Simulation summary

Calculations on MoNi$_{2}$Si$_{2}$ (#11) with DFT-r2SCAN yield a mass density of 7.16 g/cm^3, an energy relative to the most stable decomposition products of 84 meV/atom, an energy of cohesion of 5.28 eV/atom and an electronic DOS g(E$_{F}$) of 0.53 per eV per atom. Calculations on LaRhAuZn (#51) with r2SCAN+rVV10 yield a mass density of 10.62 g/cm^3, an energy relative to the most stable decomposition products of 63 meV/atom, an energy of cohesion of 4.55 eV/atom and an electronic DOS g(E$_{F}$) of 0.53 per eV per atom. With DFT-r2SCAN, we obtain for CaTi$_{2}$O$_{5}$ (#62) (no spin) a mass density of 4.16 g/cm^3 and an energy of cohesion of 6.56 eV/atom. With r2SCAN+U, we obtain for ReTiO4 (I41md, #109) a mass density of 7.59 g/cm^3 and an energy relative to the most stable decomposition products of 89 meV/atom. Calculations on NaMn2O4 (Pnma) with r2SCAN+U yield a mass density of 4.61 g/cm^3 and an energy relative to the most stable decomposition products of -19 meV/atom. With DFT-r2SCAN, we obtain for PaMnCoSi$_{2}$ (#129) a mass density of 8.78 g/cm^3, an energy relative to the most stable decomposition products of 1 meV/atom, an energy of cohesion of 5.33 eV/atom and an electronic DOS g(E$_{F}$) of 0.20 per eV per atom. With DFT-r2SCAN, we obtain for ZrMo2Be2C4 (R-3m) a mass density of 6.71 g/cm^3, an energy of cohesion of 6.49 eV/atom and an electronic DOS g(E$_{F}$) of 0.035 per eV per atom. Calculations on WRuIr2 (P4/mmm) with DFT-r2SCAN yield a mass density of 19.40 g/cm^3, an energy of cohesion of 7.41 eV/atom and an electronic DOS g(E$_{F}$) of 0.396 per eV per atom. With r2SCAN+rVV10, we obtain for Al$_{2}$Se$_{3}$ (#12) (no spin) a mass density of 3.74 g/cm^3 and an energy of cohesion of 4.06 eV/atom. Experiment gives Al2Se3 (defect wurtzite, P63mc) a density of 3.91 g/cm³. Experiment gives Al2Se3 (phase not stated) a cohesive energy of 3.93 eV per atom (heats of formation). With DFT-PBEsol, we obtain for AcFeNi$_{2}$ (#166) a mass density of 9.17 g/cm^3, an energy relative to the most stable decomposition products of 55 meV/atom and an electronic DOS g(E$_{F}$) of 0.59 per eV per atom. With r2SCAN+rVV10, we obtain for CuAuGeSe$_{3}$ (#14) a mass density of 6.83 g/cm^3, an energy relative to the most stable decomposition products of 66 meV/atom and an energy of cohesion of 3.53 eV/atom. With r2SCAN+U, we obtain for Ru$_{2}$VO$_{6}$ (#14) a mass density of 6.26 g/cm^3, an energy relative to the most stable decomposition products of 10 meV/atom and an electronic DOS g(E$_{F}$) of 0.33 per eV per atom. With r2SCAN+rVV10, we obtain for ScTiSbO6 (P21/c) a mass density of 5.16 g/cm^3, an energy relative to the most stable decomposition products of -4 meV/atom and an energy of cohesion of 6.10 eV/atom. With DFT-r2SCAN, we obtain for Al$_{2}$B$_{3}$O$_{7}$(OH) (#42) a mass density of 3.61 g/cm^3, an energy relative to the most stable decomposition products of 61 meV/atom and an energy of cohesion of 6.26 eV/atom. Calculations on MnFe$_{2}$NiAl$_{2}$ (#38) with DFT-PBEsol yield a mass density of 6.81 g/cm^3 and an electronic DOS g(E$_{F}$) of 1.18 per eV per atom. With r2SCAN+D4, we obtain for LiCdBi (#186) a mass density of 6.98 g/cm^3, an energy relative to the most stable decomposition products of 39 meV/atom and an electronic DOS g(E$_{F}$) of 0.00 per eV per atom. With r2SCAN+rVV10, we obtain for Cr$_{2}$RuS$_{5}$ (#15) a mass density of 4.72 g/cm^3 and an energy relative to the most stable decomposition products of 82 meV/atom. With DFT-r2SCAN, we obtain for Al3C2 (P-1) (no spin) a mass density of 2.88 g/cm^3, an energy of cohesion of 5.38 eV/atom and an electronic DOS g(E$_{F}$) of 0.065 per eV per atom. Calculations on Rb$_{7}$Mg$_{3}$Os$_{2}$Ta$_{2}$O$_{12}$F$_{9}$ (#129) with DFT-r2SCAN yield a mass density of 6.47 g/cm^3, an energy relative to the most stable decomposition products of 38 meV/atom and an energy of cohesion of 5.12 eV/atom. Calculations on Mn$_{2}$Si$_{5}$N$_{8}$ (#4) with DFT-r2SCAN yield a mass density of 3.41 g/cm^3, an energy relative to the most stable decomposition products of 139 meV/atom and an energy of cohesion of 5.56 eV/atom. Calculations on Cu$_{5}$FeGa$_{6}$O$_{13}$ (#187) with r2SCAN+U yield a mass density of 6.03 g/cm^3 and an energy relative to the most stable decomposition products of 48 meV/atom. With DFT-r2SCAN, we obtain for Mn3PdC (Pm-3m) a mass density of 7.41 g/cm^3, an energy of cohesion of 4.50 eV/atom and an electronic DOS g(E$_{F}$) of 0.409 per eV per atom. With r2SCAN+rVV10, we obtain for FeTiAsSe$_{2}$ (#11) a mass density of 5.87 g/cm^3, an energy relative to the most stable decomposition products of 161 meV/atom, an energy of cohesion of 4.34 eV/atom and an electronic DOS g(E$_{F}$) of 0.53 per eV per atom. Calculations on Lu4O5 (C2) with DFT-r2SCAN yield a mass density of 9.32 g/cm^3, an energy relative to the most stable decomposition products of 61 meV/atom and an energy of cohesion of 7.02 eV/atom. With DFT-r2SCAN, we obtain for Li$_{3}$PO$_{4}$ (#121) a mass density of 2.51 g/cm^3, an energy relative to the most stable decomposition products of 19 meV/atom and an energy of cohesion of 5.00 eV/atom. In experiments on Li3PO4 (lithiophosphate, Pmn21), the density is 2.478 g/cm³. With r2SCAN+rVV10, we obtain for Cr$_{3}$TeSe$_{2}$ (#63) a mass density of 5.97 g/cm^3, an energy relative to the most stable decomposition products of 62 meV/atom, an energy of cohesion of 3.74 eV/atom and an electronic DOS g(E$_{F}$) of 0.33 per eV per atom. With r2SCAN+U, we obtain for TiW$_{2}$O$_{6}$ (#14) a mass density of 8.37 g/cm^3, an energy relative to the most stable decomposition products of 7 meV/atom and an electronic DOS g(E$_{F}$) of 0.03 per eV per atom. Calculations on BaMgMoO$_{5}$ (#2) with DFT-r2SCAN yield a mass density of 4.52 g/cm^3, an energy relative to the most stable decomposition products of 71 meV/atom and an energy of cohesion of 5.69 eV/atom. With r2SCAN+rVV10, we obtain for Ag$_{2}$CuPO$_{4}$ (#129) a mass density of 5.66 g/cm^3, an energy relative to the most stable decomposition products of 186 meV/atom, an energy of cohesion of 4.33 eV/atom and an electronic DOS g(E$_{F}$) of 0.18 per eV per atom. With r2SCAN+rVV10, we obtain for Mn$_{2}$PtTe (#139) a mass density of 8.81 g/cm^3, an energy relative to the most stable decomposition products of 126 meV/atom, an energy of cohesion of 4.42 eV/atom and an electronic DOS g(E$_{F}$) of 0.62 per eV per atom. With r2SCAN+rVV10, we obtain for ScZrF7 (Cmcm) a mass density of 3.21 g/cm^3, an energy relative to the most stable decomposition products of 60 meV/atom and an energy of cohesion of 5.94 eV/atom. With DFT-r2SCAN, we obtain for CrRuAl$_{3}$ (#99) a mass density of 5.59 g/cm^3, an energy of cohesion of 4.53 eV/atom and an electronic DOS g(E$_{F}$) of 0.27 per eV per atom.